H2 on Ir(111) with 6.8 preadsorbed I atoms per nm², in-plane cell area 1.03 nm² by rev-vdW-DF2 (remark: an adsorbed state may be short-lived) → intra-adsorbate H–H bond length 0.75 Å